Relaxed structures from a DFT study of the reaction Co(CO)4* → Co(CO)3* + CO* on Si-terminated CoSi2(111) precovered with 3.6 CO per nm²

They can include metastable forms and reference structures, such as a clean host or a free molecule. Learned potentials proposed many of the starting structures, and made any amorphous part.

A slab (C4Co36O4Si72), relaxed in rev-vdW-DF2 with the first 54 atoms held:
116
Lattice="11.3475 0 0 -5.6737 9.8272 0 0 0 27.5" pbc="T T F"
Si 0 2.184 6
Si 3.783 2.184 6
Si 7.565 2.184 6
Si -1.891 5.46 6
Si 1.891 5.46 6
Si 5.674 5.46 6
Si -3.782 8.735 6
Si 0 8.735 6
Si 3.783 8.735 6
Co 1.891 1.092 6.772
Co 5.674 1.092 6.772
Co 9.456 1.092 6.772
Co 0 4.368 6.772
Co 3.783 4.368 6.772
Co 7.565 4.368 6.772
Co -1.891 7.643 6.772
Co 1.891 7.643 6.772
Co 5.674 7.643 6.772
Si 0 0 7.544
Si 3.783 0 7.544
Si 7.565 0 7.544
Si -1.891 3.276 7.544
Si 1.891 3.276 7.544
Si 5.674 3.276 7.544
Si -3.783 6.552 7.544
Si 0 6.552 7.544
Si 3.783 6.552 7.544
Si 1.891 1.092 9.088
Si 5.674 1.092 9.088
Si 9.456 1.092 9.088
Si 0 4.368 9.088
Si 3.783 4.368 9.088
Si 7.565 4.368 9.088
Si -1.891 7.643 9.088
Si 1.891 7.643 9.088
Si 5.674 7.643 9.088
Co 0 0 9.861
Co 3.783 0 9.861
Co 7.565 0 9.861
Co -1.891 3.276 9.861
Co 1.891 3.276 9.861
Co 5.674 3.276 9.861
Co -3.783 6.552 9.861
Co 0 6.552 9.861
Co 3.783 6.552 9.861
Si 0 2.184 10.633
Si 3.783 2.184 10.633
Si 7.565 2.184 10.633
Si -1.891 5.46 10.633
Si 1.891 5.46 10.633
Si 5.674 5.46 10.633
Si -3.782 8.735 10.633
Si 0 8.735 10.633
Si 3.783 8.735 10.633
Si 7.538 0.015 12.173
Si -1.903 3.297 12.161
Si 1.863 3.292 12.182
Si 5.677 3.274 12.167
Si -0.025 6.551 12.161
Si 3.784 6.572 12.177
Si 7.551 6.56 12.151
Si -1.888 9.825 12.167
Si 5.656 9.815 12.178
Co -0.034 2.178 12.949
Co 3.772 2.19 12.91
Co 1.879 5.491 12.949
Co 5.681 5.457 12.948
Co -3.777 8.73 12.948
Co 7.572 2.202 12.996
Co -1.925 5.479 12.991
Co -0.012 8.72 12.996
Co 3.748 8.755 13.001
Si 1.878 1.099 13.676
Si 5.655 1.103 13.693
Si 9.441 1.103 13.748
Si -0.014 4.375 13.685
Si 3.77 4.375 13.676
Si 7.548 4.379 13.723
Si 5.664 7.649 13.694
Si -1.91 7.652 13.723
Si 1.873 7.651 13.748
Si -0.018 2.169 15.231
Si 3.735 2.211 15.172
Si 5.673 5.43 15.22
Si 1.894 5.482 15.23
Si -3.757 8.75 15.221
Si 7.548 2.24 15.279
Si -1.959 5.498 15.265
Si -0.058 8.721 15.279
Si 3.748 8.755 15.292
Co 1.865 1.103 16.002
Co 5.645 1.108 16.006
Co -0.023 4.381 15.991
Co 3.759 4.384 16.002
Co 5.652 7.655 16.006
Co 9.428 1.104 16.363
Co 7.544 4.378 16.371
Co -1.911 7.655 16.371
Co 1.866 7.661 16.363
Si 7.451 0.065 16.619
Si -1.819 3.336 16.631
Si 1.879 3.282 16.642
Si -0.017 6.458 16.631
Si 7.451 6.616 16.648
Si 3.748 0.135 16.67
Si 5.539 3.238 16.67
Si 3.852 6.504 16.652
Si -5.598 9.79 16.652
C 9.45 1.068 18.11
C 7.52 4.335 18.117
C -1.888 7.696 18.117
C 1.906 7.658 18.11
O 9.453 1.051 19.271
O 7.516 4.313 19.279
O -1.873 7.709 19.279
O 1.92 7.663 19.271
